r2SCAN on HSE06 geometries gives beryllium at the gallium position next to an interstitial fluorine atom in gallium nitride (charge -1, spin 1/2, about Cs symmetry, nucleus: Ga with 4 N at 1.96 to 1.97 Å, 2.46 Å from the atom with the most spin) a ⁶⁹Ga quadrupole coupling constant of 5.53 MHz and a Voronoi spin population of the atom of 0.002 electrons.